Computed values

At the PBEsol level, Sc₅MgB₄N₄ (No. 166) shows an intrinsic (phonon-limited) resistivity along the easy transport direction at 300 K of 19.93 micro-ohm cm, a maximum-to-minimum directional resistivity ratio of 69.41, a resistivity due to phonon scattering at 77 K, calculated with Ziman's formula of 0.83 micro-ohm cm, a phonon-limited TCR at 300 K of 0.553 % per K, a Drude relaxation time at 300 K of 27.2 fs and a plasma frequency (PBEsol) of 2.46 eV. At the PBEsol level, Mn₂Fe₃Al₃ (No. 12) shows an intrinsic (phonon-limited) resistivity along the easy transport direction at 300 K of 47.06 micro-ohm cm, an average current spin polarisation with electron–phonon scattering alone of 31 %, an absolute value of the average spin polarisation of the phonon-limited current of 31 % and a maximum spin polarization of the phonon-limited current over all directions of 51 %. According to PBEsol, ScMnRh₂ (No. 123) has an intrinsic (phonon-limited) resistivity along the easy transport direction at 300 K of 8.21 micro-ohm cm, an average current spin polarisation with electron–phonon scattering alone of -67 %, an absolute value of the average spin polarisation of the phonon-limited current of 67 % and a maximum spin polarization of the phonon-limited current over all directions of 82 %. According to PBEsol, VCrAlB₂ (No. 63) has an intrinsic (phonon-limited) resistivity along the easy transport direction at 300 K of 15.77 micro-ohm cm, a maximum-to-minimum directional resistivity ratio of 5.24, a resistivity due to phonon scattering at 77 K, calculated with Ziman's formula of 1.46 micro-ohm cm, a phonon-limited TCR at 300 K of 0.463 % per K, a Drude relaxation time at 300 K of 15.5 fs and a plasma frequency (PBEsol) of 3.42 eV. According to PBEsol, TiNbMn₂Co₄ (No. 123) has an intrinsic (phonon-limited) resistivity along the easy transport direction at 300 K of 16.84 micro-ohm cm, an average current spin polarisation with electron–phonon scattering alone of -31 %, an absolute value of the average spin polarisation of the phonon-limited current of 31 % and a maximum spin polarization of the phonon-limited current over all directions of 39 %. According to PBEsol, ScHfMn₂Co₄ (No. 123) has an intrinsic (phonon-limited) resistivity along the easy transport direction at 300 K of 12.86 micro-ohm cm, an average current spin polarisation with electron–phonon scattering alone of -72 %, an absolute value of the average spin polarisation of the phonon-limited current of 72 % and a maximum spin polarization of the phonon-limited current over all directions of 72 %. According to PBEsol, ErYSe₂ (No. 123) has an intrinsic (phonon-limited) resistivity along the easy transport direction at 300 K of 28.46 micro-ohm cm, a maximum-to-minimum directional resistivity ratio of 1.01, a resistivity due to phonon scattering at 77 K, calculated with Ziman's formula of 6.10 micro-ohm cm, a phonon-limited TCR at 300 K of 0.344 % per K, a Drude relaxation time at 300 K of 3.9 fs and a plasma frequency (PBEsol) of 6.62 eV. According to r2SCAN, Ti₃Be₂C₄ (No. 166) has an intrinsic (phonon-limited) resistivity along the easy transport direction at 300 K of 11.02 micro-ohm cm, a maximum-to-minimum directional resistivity ratio of 1.52, a phonon-limited resistivity at 77 K from the Ziman formula (r2SCAN) of 0.40 micro-ohm cm, a phonon-limited temperature coefficient of resistivity α (r2SCAN, 300 K) of 0.564 % per K, a r2SCAN Drude scattering time τ at 300 K of 25.7 fs and a plasma energy ħω_p (r2SCAN) of 3.91 eV. According to PBEsol, Mn₃Si (No. 139) has an intrinsic (phonon-limited) resistivity along the easy transport direction at 300 K of 20.37 micro-ohm cm, an average current spin polarisation with electron–phonon scattering alone of 30 %, an absolute value of the average spin polarisation of the phonon-limited current of 30 % and a maximum spin polarization of the phonon-limited current over all directions of 84 %. According to r2SCAN, Ca2YCu2Si2S (P21/m) has an intrinsic (phonon-limited) resistivity along the easy transport direction at 300 K of 31.24 micro-ohm cm. According to r2SCAN, Ti₂SiC MAX phase (spin-orbit: if heavy) has an intrinsic (phonon-limited) resistivity along the easy transport direction at 300 K of 16.99 micro-ohm cm, a maximum-to-minimum directional resistivity ratio of 1.12, a phonon contribution to the resistivity at 77 K from Ziman's formula with the r2SCAN functional and any spin-orbit coupling (SOC) correction of 1.91 micro-ohm cm, a temperature coefficient of the phonon-limited resistivity at 300 K (r2SCAN, with any spin-orbit correction) of 0.413 % per K, an electron Drude lifetime τD at T = 300 K from r2SCAN, with spin–orbit correction if any of 12.3 fs and a bare plasma frequency from the r2SCAN functional, after any correction for spin-orbit effects of 4.74 eV. According to PBEsol, Hf2B2C (R-3m) has an intrinsic (phonon-limited) resistivity along the easy transport direction at 300 K of 6.27 micro-ohm cm, a maximum-to-minimum directional resistivity ratio of 1.09, a resistivity due to phonon scattering at 77 K, calculated with Ziman's formula of 0.51 micro-ohm cm, a phonon-limited TCR at 300 K of 0.515 % per K, a Drude relaxation time at 300 K of 40.8 fs and a plasma frequency (PBEsol) of 4.26 eV. At the r2SCAN level, Na2Ca2N (R-3m) shows an intrinsic (phonon-limited) resistivity along the easy transport direction at 300 K of 4.33 micro-ohm cm. According to PBEsol, FeCo6Ni (Fm-3m) has an intrinsic (phonon-limited) resistivity along the easy transport direction at 300 K of 2.59 micro-ohm cm, an average current spin polarisation with electron–phonon scattering alone of 93 %, an absolute value of the average spin polarisation of the phonon-limited current of 93 % and a maximum spin polarization of the phonon-limited current over all directions of 93 %. According to PBEsol, PtTe (No. 186) has an intrinsic (phonon-limited) resistivity along the easy transport direction at 300 K of 18.54 micro-ohm cm, a maximum-to-minimum directional resistivity ratio of 3.95, a resistivity due to phonon scattering at 77 K, calculated with Ziman's formula of 5.19 micro-ohm cm, a phonon-limited TCR at 300 K of 0.344 % per K, a Drude relaxation time at 300 K of 9.3 fs and a plasma frequency (PBEsol) of 4.61 eV. At the PBEsol level, HoRu3B2 (P6/mmm) shows an intrinsic (phonon-limited) resistivity along the easy transport direction at 300 K of 22.52 micro-ohm cm, a maximum-to-minimum directional resistivity ratio of 2.10, a resistivity due to phonon scattering at 77 K, calculated with Ziman's formula of 6.12 micro-ohm cm, a phonon-limited TCR at 300 K of 0.367 % per K, a Drude relaxation time at 300 K of 6.8 fs and a plasma frequency (PBEsol) of 4.56 eV.